Calculated properties

LAK with a full core hole on r²SCAN geometries run on low-density amorphous InGaZnO4 (5.53 g/cm³), mean spectrum of 32 random O atoms, pristine structure, 1 eV smearing, energy scale set by matching the ZnO peak to experiment (remark: such values missed their lab check; a learned potential made the glass) finished: onset of the O K-edge absorption (where the cross-section reaches 0.25 Mb) = 531.83 eV, centroid of the O K-edge absorption (over 528 to 548 eV) = 538.48 eV, peak energy of the O K-edge absorption (the only peak) = 534.0 eV